DFT results

| crystal | space group | case | method | remark | result |
|---|---|---|---|---|---|
| β-tin Si | - | neutral silicon self-interstitial, 32-atom cell, from the pure elements | PBE+D3(BJ) | doubtful: it includes the strain energy of another functional's geometry | ΔE_f 1.38 eV |
| orthorhombic perovskite SrZrO3 | Pnma | (001)-oriented surface, 5.8 Å film | DFT (PBEsol) | - | IP 5.41 eV |
| Ag2O | P42/nnm | neutral O vacancy, under +1.5% of biaxial strain in the (001) plane, 24-atom cell, Ag-rich | DFT (PBEsol) | - | ΔE_f 0.43 eV |
| zinc-blende Si0.5Ge0.5 | F-43m | - | WC | - | mean atomic volume 21.4 Å³/atom |
| trigonal NbWS2Se2 | P3m1 | substitutional phosphorus impurity at the selenium site (next to 3 Nb), 1 in 8 | PBE+D3(BJ) | - | average DOS within approximately ±0.4 eV of the Fermi level 0.409 states/eV per atom |
| rhombohedral potassium niobium sulfide KNbS3 | R3m | - | DFT (PBEsol) | - | mean atomic volume 22.9 Å³/atom |
| tetragonal PdAu2 intermetallic | I4/mmm | (001)-oriented surface, 18.1 Å film | WC | doubtful: it includes the strain energy of another functional's geometry | γ_surf 1.47 J m-2 |
| tetragonal Ti2Ag intermetallic | I4/mmm | (001)-oriented surface, 11.8 Å film | DFT (PBE) | - | average DOS within approximately ±0.2 eV of the Fermi level 1.654 states/eV per atom |
| monoclinic ordered BiBr1.5I1.5 | Cm | two-dimensional crystal, 1 layer | r2SCAN+rVV10 | doubtful | electron affinity 3.89 eV |
| rhombohedral GaBAs2 | R3m | (11-20)-oriented surface, 14.9 Å film | HSE06@PBE | - | electron affinity 4.11 eV |
| clinopyroxene MgGeO3 | C2/c | (001) surface, 7.6 Å film | PW91 | - | IP 6.40 eV |
| tetragonal copper tin oxide CuSnO2 | P4mm | two-dimensional crystal, 3 layers | DFT-LDA | doubtful | electron work function 5.57 eV |